Computed values

Task: estimate the rev-vdW-DF2 result for SiH4 adsorbed on the Ir(111) surface precovered with 13.6 × 10^14 F atoms/cm² (surface cell area 1.03 nm²) (remark: an adsorbed state may be short-lived; it may split as it lands).
Answer: shortest H–Ir bond length between adsorbate and surface 1.72 Å and longest Si–H bond in the adsorbed species 1.67 Å